Simulation summary

r²SCAN+rVV10 run on Bi2Te2Se(0001) (R-3m) on top of AgScSe2(10-10) (P-3m1) finished: work of separation = 0.302 J m⁻², closest atomic contact across the interface = 2.98 Å, interfacial dipole energy = -0.653 eV
r²SCAN+rVV10 run on TiO2(101) (I41/amd) on top of GaSe(0001) (P-6m2) finished: work of separation = 0.262 J m⁻², closest atomic contact across the interface = 3.05 Å, interfacial dipole energy = 0.0720 eV